Computed values

1. the aqueous oxidation of the Ge-Ge bond of GeH3-GeH3 (a cluster model of germanium) by ClO⁻, 3 further explicit waters, etchant at 1 mol/L, one-step oxidation: ωB97M-V/SMD//B3LYP-D4 (remark: this method missed its lab check; only the oxidant's O transfer was searched, and its Cl transfer may be much faster; ωB97M-V's barriers for Ge and SiGe are far above those from measured etch rates) ΔG‡ at 25 °C (maximum rise in G from the reactants or any prior minimum) 129.7 kJ mol⁻¹, log10 of the per-bond transition state theory rate in s⁻¹ at 25 °C in 1 M etchant -9.9, log10 of the dilute-limit bimolecular TST rate constant per bond in M⁻¹ s⁻¹ at 25 °C -9.9
2. Ru(0001), with a quarter layer of O in hcp hollows (2×2), gain peak (mostly the C-H stretch of CH3 bonded to N; the lower in wavenumber of 2 such) in the infrared difference spectrum (after less before, reacting groups only, field normal to the surface, 20 cm-1 line width) of the step SiMe3(NMe2) → SiMe3* + NMe2*, 1.0 nm² cell: r²SCAN+rVV10 (remark: such values missed their lab check in r2SCAN+rVV10; the product may have lower forms) band position (harmonic approximation) 2654 cm-1
3. aqueous oxidation of the Ge-Si bond of Ge(OH)2-Si on an edge of a ten-atom cage cut from silicon and capped with H, as on a (100) face, with Si elsewhere (a cluster model of SiGe) by HO2⁻, stepwise oxidative pathway, 1 M etchant, 3 added explicit waters: ωB97M-V/SMD//B3LYP-D4 (remark: this method missed its lab check; the change with temperature is unreliable; ωB97M-V's barriers for Ge and SiGe are far above those from measured etch rates) ΔG‡ at 80 °C (maximum rise in G from the reactants or any prior minimum) 35.7 kJ mol⁻¹, log10 of the per-bond transition state theory rate in s⁻¹ at 80 °C in 1 M etchant 7.6
4. amorphous HfOF2 (a-HfOF2), ligand transfer F* + Sn(acac)2 → acac* + SnF(acac), which hands acac to a top Hf atom (originally bonded to 6 F), periodic surface cell, 1.39 nm² in area: ωB97M-V//r²SCAN+rVV10 (remark: not checked against measurements; one site of one small amorphous model) ΔE of the deepest bound state found vs. the separated reactants -3.14 eV, reaction energy from the deepest bound state found to the separated products 2.25 eV
5. bare Pt(111), ordered monolayer of the phosphonic acid C10H6F17O3P (R-PO(OH)2 → RPO3* + H2, R = 1H,1H,2H,2H-perfluorodecyl), 3 molecules per nm², 1 per cell: r²SCAN+rVV10 on rev-vdW-DF2 geometries (remark: this kind of calculation missed its lab check; such changes were mostly too negative) work function change upon coating 0.66 eV
6. (10-10) surface of β-Si3N4 terminated by NH2 (4.5 nm⁻²) and NH (4.5 nm⁻²), etch step (*N)3SiF + HF(g) → (*N)2SiF2 + *NH (HF breaking the Si-N back bond, with a neighbouring group of the surface as the proton's relay), simulation box with 1.32 nm² in-plane area: rev-vdW-DF2//r²SCAN+rVV10 (remark: not checked against measurements) energy of adsorption before reaction (negative = favourable) -0.92 eV, reaction energy from separated reactants to product -0.33 eV, net energy change from non-interacting reactants to product at the preferred site among those tested -0.61 eV
7. the reactant complex of the gas-phase ligand exchange IrF6 + Ga(CH3)3 → Ir(CH3)F5 + Ga(CH3)2F, quartet: ωB97X-D3(BJ) interatomic distance R(Ir-F) for the bond cleaved during the reaction 2.01 angstrom, Ir-F MBO (bond broken on reaction) 0.42, interatomic distance R(Ga-C) for the bond cleaved during the reaction 2.40 angstrom, Ga-C MBO (bond broken on reaction) 0.43, separation of the iridium and carbon atoms between which the reaction forms a bond 3.96 angstrom, MBO of the Ir–C bond that forms in the reaction 0.00
8. monoclinic HfO2, yttrium–sulfur defect pair (Y(Hf)–S(O)), +3 charge state, on the oxygen site with 3 hafnium neighbors between 2.04 and 2.14 Å: r2SCAN meta-GGA (remark: such values missed their lab check) initial-state shift in O 1s core-electron binding energy (ΔCEBE) from its perfect-crystal value, for a single atom 1.7 Å from the defect center 2.27 eV, initial-state shift in O 1s core-electron binding energy (ΔCEBE) from its perfect-crystal value, for a single atom 2.2 Å from the defect center 0.66 eV, initial-state shift in O 1s core-electron binding energy (ΔCEBE) from its perfect-crystal value, for a single atom 2.4 Å from the defect center 0.57 eV, initial-state ΔBE(O 1s) w.r.t. perfect crystal (one atom at r = 3.1 Å from defect center, 3rd highest value of 3 site types at this r) 0.45 eV, initial-state O 1s core-level binding energy shift relative to the pristine crystal for an atom 3.1 Å from the defect center (2nd highest value among 3 inequivalent site types at that distance) 1.47 eV, initial-state O 1s ΔBE referenced to the defect-free host (1 atom, distance to defect center 3.1 Å, algebraic maximum over 3 nonequivalent sites at that distance) 2.99 eV
9. short-circuited Ru(0001)/HfO2(111)/Ru(0001) capacitor with a polar Pca2_1 film, 8-cation-layer monodomain film, sharp interfaces, hcp Ru electrodes strained to the film lattice, P referenced to cubic fluorite: LDA on r²SCAN+rVV10 geometries (remark: the same calculation in r2SCAN+rVV10 missed its lab check; includes any change in the interface's bonding) change in electron Schottky barrier height on polarization reversal (P away from minus toward the electrode) -0.21 eV
10. anatase (TiO2), nitrogen atom occupying an oxygen lattice site (N(O)), spin state with total moment 1 μB for defect charge +4 and 2 μB for defect charge +3, metastable form of the defect at charge +4: r2SCAN meta-GGA (remark: it has rearranged away from the named sites; one charge is never the lowest (negative U); one vibration describes it poorly; from an extrapolated curve; such values missed their lab check) HR factor, q = +4, starting at the q = +3 geometry 21, HR factor, q = +3, starting at the q = +4 geometry 80
11. AlCl adsorbed on the Al/Cu-terminated (101) surface of θ-CuAl2: detailed balance with unit sticking on optB88-vdW//rev-vdW-DF2 (remark: the same calculation in rev-vdW-DF2 missed its lab check on binding energies) common logarithm of the desorption rate coefficient k_des in s⁻¹ at 200 °C -2.8, common logarithm of the desorption rate coefficient k_des in s⁻¹ at 300 °C 0.3, common logarithm of the desorption rate coefficient k_des in s⁻¹ at 400 °C 2.5
12. bixbyite In2O3 (space group Ia-3), zirconium–magnesium defect pair (Zr(In)–Mg(In)), charge +1, spin 1/2, on the In site with 6 O at a mean 2.18 Å and the In site with 6 O at a mean 2.19 Å, about C1 symmetry, nucleus: Mg with 6 O at 2.12 to 2.20 Å, part of the defect, 2.19 Å from the atom with the most spin: PBEsol on HSE06 geometries CQ(²⁵Mg) 5.46 MHz, Voronoi atomic spin population ρ -0.003 electrons
13. MgO (magnesium oxide) (space group Fm-3m), boron–aluminum defect pair (B(Mg)–Al(Mg)), charge +1, spin 1/2, about Cs symmetry, nucleus: O with 5 Mg at 1.96 to 2.05 Å, 2.76 Å from the atom with the most spin: r²SCAN on HSE06 geometries (remark: in a test radical the isotropic part was over 25% off the all-electron value) isotropic ¹⁷O HFCC -43.2 MHz, axial component of the ¹⁷O hyperfine tensor, (A∥ − A_iso)/2 -4.78 MHz
14. α-cristobalite SiO2(101) with 4.9 F per nm², then modified (O replaced by 2 F: 0.6 per nm²), recoil ejection of Si from the surface, kick along the outward normal to the Si atom and not to its ligands, which has 2 Si-O and 2 Si-F bonds to the surface or its ligands and lies 1.00 Å below the highest atom, 1.63 nm² cell at 0 K: RPBE on r²SCAN geometries (remark: not checked against measurements) rigid dissociation energy for loss of neutral Si (no atoms relaxed) 21.35 eV
15. amorphous Al2O3 bearing 7.2 fluorine atoms per square nanometer, intact adsorbed SiHCl3, coverage 0.90 × 10¹⁴ cm⁻²: r²SCAN on r²SCAN+rVV10 geometries (remark: one small patch, and a learned potential made the glass; the surface is metastable, as it has a lower form; at best metastable, as a reacted form is lower) vacuum-level shift upon adsorption (vs. the adsorbate-free surface) -0.53 eV
16. 3C-SiC (space group F-43m), silicon interstitial (Si(i)), 3C polytype, charge +3, spin 1/2, about C3v symmetry, nucleus: Si with 4 C at 1.81 to 2.01 Å and 1 Si at 2.40 Å, 2.4 Å from the atom with the most spin, mean of 3 alike: HSE06 hybrid DFT (remark: the cell is far too small for this state; the isotropic part lacks core polarization) Fermi-contact hyperfine coupling a for silicon-29 -5.93 MHz, axial component b of the ²⁹Si hyperfine tensor (A∥ = a + 2b) -2.78 MHz
17. reaction RhCp(CO)2* → RhCp(CO)* + CO* on Rh(211) precovered with 1.7 (Cp) per nm², slab area 1.78 × 10⁻¹⁴ cm² per cell: rev-vdW-DF2 (remark: the layer rearranges into a higher form than its reference, and a lower one may exist; the search may have missed a lower arrangement of the layer) r(Rh···C) of the scissile bond in the transition structure 2.35 angstrom, transition-state imaginary-mode wavenumber with immobile slab atoms, sign dropped 142 cm-1, net adsorbate charge at the transition state from Bader analysis -0.48 e, ΔZPE‡ (forward) 0.03 eV
18. amorphous In-Ga-Zn-O (In:Ga:Zn = 5:1:6), Zn atom (with a share of the trapped electrons; neighbours O at 1.96, 2.07 and 2.07 Å; nearest metal Zn at 2.75 Å; 1.81 Å from the defect) at an O vacancy with one H 3.3 Å away (charge -1; as H on metal; the missing O was bonded to 2 In and 2 Zn; the metals nearest to the vacant site are In at 1.6 Å, Zn at 1.8 Å, Zn at 2.0 Å, Zn at 2.3 Å and Zn at 3.6 Å): r²SCAN ΔSCF (remark: not checked against measurements; a learned potential made the glass; it may ionize in a larger cell; metals trap two of the electrons, and in HSE06 such forms are almost never as stable as charge +1; without the cell's charged background, about 0.2 eV higher per unit of positive charge) ΔBE(Zn 2p) relative to the Zn mean in the defect-free film -0.15 eV
19. ZrN (space group Fm-3m), Ir on N's site, rich limits set by the pure elements or spontaneous vacancies, ignoring other compounds: PBEsol on r²SCAN geometries (remark: not checked against measurements) dissolution energy of Ir from bulk Ir (Zr-rich) 3.19 eV, dissolution energy of Ir from bulk Ir (N-rich) 6.16 eV
20. a shorted capacitor of polar (Pca21) Hf0.5Zr0.5O2 (001) between N-ended TiN(111) electrodes, 8 cation planes thick, ordered alloy, rock-salt TiN strained to fit the film, abrupt single-domain model, polarization counted from cubic fluorite, with 1/2 O removed for each outermost cation at its top interface, at the bottom electrode: PBEsol with a finer k-mesh on r²SCAN+rVV10 geometries (remark: the same calculation in r2SCAN+rVV10 missed its lab check; an electrode reconstructed; includes any change in the interface's bonding) change in electron Schottky barrier height on polarization reversal (P away from minus toward the electrode) -1.68 eV
21. RhF6 + CH3OH → Rh(CH3O)F5 + HF (gas-phase protonolysis): ωB97X-D3(BJ) length of the newly formed H–F bond in the second product 0.93 angstrom, Mayer bond index for the H-F bond formed in the second product 0.97
22. atomic H adsorbed on Co/Si-terminated CoSi(100) precovered with 1.9 (Cp) per nm², 1.56 nm² cell: rev-vdW-DF2 net charge of the adsorbed species by Bader analysis -0.22 e, work function shift upon adsorption 0.07 eV, highest harmonic wavenumber of the adsorbate 1819 cm-1
23. Ga,Sc-codoped polar orthorhombic (Pca2_1) Hf0.5Zr0.5O2 with Ga on 3.12% and Sc on 3.12% of the cation sites and compensating vacancies on 1.56% of the O sites, fully relaxed, single Hf15Zr15GaScO63 SQS: DFT (PBEsol) tr(ε^S)/3 (static, relative) 24.6, static dielectric constant along the long a axis at fixed strain 21.5, static dielectric constant along b at fixed strain 26.0, static relative permittivity εr along the polar c-axis at constant strain 26.1
24. C (space group Fd-3m), nitrogen–aluminum defect pair (N(C)–Al(C)), charge +1, spin 1/2, about Cs symmetry, nucleus: Al with 1 N at 1.76 Å and 3 C at 1.76 to 1.80 Å, part of the defect, 1.79 Å from the atom with the most spin: DD-PBE0 on HSE06 geometries (remark: probably depends on the cell's size; the isotropic part lacks core polarization) ²⁷Al isotropic hyperfine coupling constant -34.0 MHz, ²⁷Al dipolar hyperfine coupling b (A∥ = a_iso + 2b) 20.1 MHz